Computed values

GLLB-SC predicts that cubic In2Ge2O7 (+3.6% biaxial strain in (001), no Poisson relaxation) (remark: doubtful) has a hole conductivity effective mass (directional harmonic mean) of 1.204 m_0. DFT-PBE gives Mg3ZnSi2O8 (space group R-3m) ((0001) in-plane biaxial strain of +2.4%) a hole conductivity effective mass (directional harmonic mean) of 1.441 m_0, an E(ε) − E(0) of 11.98 meV per atom and a mean in-plane normal stress in the tension-positive convention of 8.194 GPa. DFT-PBE gives Sn2Pt2S7Se (space group Cm) (uniaxial strain ε = -2% along [010]) a hole conductivity effective mass (directional harmonic mean) of 0.677 m_0, an E(ε) − E(0) of 2.414 meV per atom and an axial stress under uniaxial loading (tensile positive) of -1.631 GPa. AM05 predicts that SnSi4Ge5 (space group I-4) has a hole conductivity effective mass (directional harmonic mean) of 0.123 m_0. DFT (r2SCAN) gives AlNbO4 (space group P21/c) (at 3 GPa) a hole conductivity effective mass (directional harmonic mean) of 1.583 m_0. DFT-PBEsol gives MgCdGeSiO6 (space group R3) ((0001) in-plane biaxial strain of -1.5%) (remark: doubtful) a hole conductivity effective mass (directional harmonic mean) of 1.912 m_0. DFT-PBEsol gives cubic SrSnO3 (space group Pm-3m) (remark: doubtful) a hole conductivity effective mass (directional harmonic mean) of 0.985 m_0. DFT-PBE gives YTaO4 (space group P-4m2) a hole conductivity effective mass (directional harmonic mean) of 1.495 m_0.